Simulation summary

We ran HSE06 hybrid DFT on HfClF$_{3}$ (space group C2/m) and found that its magnetic moment per atom is 0.00 Bohr magnetons per atom. We ran r2SCAN meta-GGA on TiNiP (titanium nickel phosphide) (space group Pnma) and found that its magnetic moment per atom is 0.00 Bohr magnetons per atom. We ran HSE06 hybrid DFT on CaN (calcium nitride) (space group R$\bar{3}$m) and found that its magnetic moment per atom is 0.00 Bohr magnetons per atom. When K2Cu3RhO6 (space group R-3m) is calculated with r2SCAN meta-GGA (remark: the magnetic order is undecided), the magnetic moment per atom is 0.23 Bohr magnetons per atom. We ran r2SCAN meta-GGA on PtCu$_{2}$Zn$_{5}$ intermetallic (space group I4/mmm) and found that its magnetic moment per atom is 0.00 Bohr magnetons per atom. When ScAsO$_{3}$ (space group R3m) is calculated with r2SCAN meta-GGA, the magnetic moment per atom is 0.00 Bohr magnetons per atom. We ran HSEsol on KLiMg$_{2}$Bi$_{2}$ intermetallic (space group P4/nmm) and found that its magnetic moment per atom is 0.00 Bohr magnetons per atom. We ran r2SCAN meta-GGA on ThMnRhSi$_{2}$ (thorium manganese rhodium silicide) (space group P4$_{2}$/mmc) and found that its magnetic moment per atom is 0.00 Bohr magnetons per atom.